DFT results

Task: estimate the rev-vdW-DF2 result for SiCl4(ads) on CoSi2(111) (Si-term., 3.6 CO/nm² preadsorbed) (1.12 nm² cell).
Answer: r_max(Cl–Si), adsorbate-internal bonds 2.04 angstrom